r2SCAN-L predicts that Rh [Cmcm] (remark: doubtful: it includes the strain energy of another functional's geometry) has an E − E_fcc of 97.92 meV per atom.

HSE06+D3 gives Xe [Fmmm] an E − E_fcc of 12.80 meV per atom.